Computed values

Al3Ga4As6P in I-4m2 by GFN1-xTB (tight binding) => mean atomic volume 22.9 Å^3/atom
hcp ruthenium, at p = 6 GPa by PBEsol => min. optical phonon freq. at Γ (imag. as negative) 201.1 cm-1
LaPb2NbO6 in Amm2, +1.5% biaxial strain in the (001) plane by PBEsol => calculated Eg (direct) 2.919 eV
TaGeSi in I4mm, ε_[110] = -1%, uniaxial by PBE => N(EF) 0.283 states/eV per atom, Fermi-surface average of vF 7.735 10⁵ m/s, energy relative to the unstrained structure 1.840 meV per atom, longitudinal stress in uniaxial tension (+) or compression (−) -3.661 GPa
ordered Sn0.25Si0.25Ge0.5 in I-42d, (001)-plane biaxial strain: -3%, cell clamped out of plane by PET-MAD-S 1.6 (machine-learned potential) => energy relative to the unstrained structure 21.55 meV per atom, avg. in-plane stress (+ = tension) -5.004 GPa
BiGaMn6 in P-6m2, ε_[0001] = +0.8%, uniaxial by PBE => lattice constant a 5.406 angstrom, unit-cell edge length c 4.309 angstrom, density 9.262 g/cm^3, ⟨dNN⟩ 2.539 angstrom, shortest bond length from Mn to its first coordination sphere 2.379 angstrom, largest Mn–ligand distance in the first coordination shell 3.027 angstrom
Ca3Al2N4 in C2/c by GLLB-SC => calculated Eg 5.08 eV
CuRb5Se3 in P-62m by PBE => formation energy -0.83 eV/atom
ordered Na3.5Li0.5B2O5 in P1, -1% isotropic strain within the (001) plane by HSE06@PBE => calculated Eg 5.41 eV
ZnAgMgSi in F-43m by SevenNet-l3i5 (machine-learned potential) => stiffness matrix element C11 53.82 GPa, stiffness matrix element C12 76.89 GPa, stiffness matrix element C44 1.80 GPa
NiFe7B4 in Amm2 by PBEsol => net magnetization 1.09 μ_B/atom
titanium orthosilicate in P2 by PBE => formation energy -2.91 eV/atom
lead metastannate in R32 by MACE-MPA-0 (machine-learned potential) => formation energy -1.46 eV/atom
PdPtSi2 in Pmn21 by PBEsol => lattice constant a 3.535 angstrom, b 5.553 angstrom, unit-cell edge length c 5.992 angstrom, density 10.10 g/cm^3, ⟨dNN⟩ 2.424 angstrom, shortest bond length from Pd to its first coordination sphere 2.415 angstrom
Hf2N2S in P-3m1 by PBEsol => Debye temperature from elastic constants 411.3 K
CdSn5Se6 in Cmm2, +1% uniaxial strain along [010] by rVV10 => lattice constant a 7.579 angstrom, b 22.52 angstrom, unit-cell edge length c 4.073 angstrom, density 5.637 g/cm^3, ⟨dNN⟩ 2.897 angstrom, shortest bond length from Cd to its first coordination sphere 2.736 angstrom
Li2MgPb in P63/mmc by PET-OMat-S (machine-learned potential) => formation energy -0.23 eV/atom
Ni3Mn3AsP2 in P-62m by PBE (remark: not the ground state) => mean atomic volume 12.1 Å^3/atom
MnNaCsH6 in F-43m by HSE06 => net magnetization 0.33 μ_B/atom
ZnPdMgCa2 in Imm2 by LDA => D(E) averaged from about 0.2 eV below to about 0.2 eV above EF 0.593 states/eV per atom
ordered GaTe0.5Se0.5 in P4/mmm by PBEsol (remark: doubtful) => D(E) averaged from about 0.2 eV below to about 0.2 eV above EF 0.439 states/eV per atom, Fermi-surface average of vF 8.266 10⁵ m/s
Na4SrTe2F2 in P4/mmm by PBE+D4 => mean atomic volume 31.1 Å^3/atom
ilmenite-type lithium tantalate in R-3 by r²SCAN => calculated Eg (direct) 4.585 eV; vs experimental value: LiTaO3 (R3c): smallest direct gap 4.9 eV (298 K)
β-germanium nitride, (0001)-plane biaxial strain: +1.5%, cell clamped out of plane by PBE0@PBE => calculated Eg 3.75 eV